According to PBEsol, neutral Ar at an interstitial site in rocksalt lead(II) selenide (32-atom supercell) has a calculated widest gap near the Fermi level of 0.343 eV and a calculated gap between filled and empty levels of 0.343 eV. Experiment gives undoped PbSe (NaCl type, Fm-3m) a band gap of 0.26 eV (at L).
At the vdW-DF-cx level, zirconium dibromide (ZrBr2) (R-3) (remark: doubtful: it includes the strain energy of another functional's geometry) shows a formation energy of -1.62 eV/atom. As measured, ZrBr2 (phase not stated) has a formation enthalpy of -410 kJ/mol, or -1.42 eV/atom.
According to PBEsol, a neutral vacancy on the N sublattice (site 2 of 2) in NaAgN2O4 (Fdd2) (32-atom supercell, elemental reference states) has a formation energy of 1.42 eV.
At the HSEsol level, a neutral vacancy on the Ag sublattice in AgCu2Cl4 (P-42m) (28-atom supercell) shows a net spin moment of the cell of 5 μB and a largest spin moment on one atom of 0.449 μB.
According to HSE06, MgIrP (Pnma) has a density of states within about 0.4 eV of the Fermi level of 0.206 states/eV per atom.
At the HSE06 level, a neutral vacancy on the N sublattice (site 1 of 2) in YHf5N6 (C2/m) (36-atom supercell) shows a density of states within about 0.4 eV of the Fermi level of 0.252 states/eV per atom.
At the r²SCAN+rVV10 level, a Zn-for-Al substitution in Sc2VAlO6 (R3) (1 of 4 replaced) shows a substitution energy of 3.80 eV.
At the PBEsol level, a (001) film of LaRhAl2 (about 11 Å thick (on the ordered crystal's own axes), with Sn for the outermost Al) shows a calculated band gap of 0.00 eV.
At the PBEsol level, an O-for-N substitution (site 1 of 3) in Zr6N5 (C2/m) (1 of 15 replaced) shows a substitution energy of -1.15 eV.
According to WC, neutral Li at an interstitial site in hexagonal gadolinium trihydride (P-3c1) (24-atom supercell) has a density of states within about 0.4 eV of the Fermi level of 0.337 states/eV per atom, a net spin moment of the cell of 41.79 μB and a largest spin moment on one atom of 6.931 μB.
According to DD-RSH-CAM, Mn substituting for Ti in tetragonal PbTiO3 (P4mm) (1 in 8) has a calculated widest gap near the Fermi level of 2.381 eV, a calculated gap between filled and empty levels of 2.381 eV, a net spin moment of the cell of 3 μB and a largest spin moment on one atom of 2.981 μB.
At the PBEsol level, ScTi4Rh5 (P4/mmm) shows a bulk modulus of 191 GPa.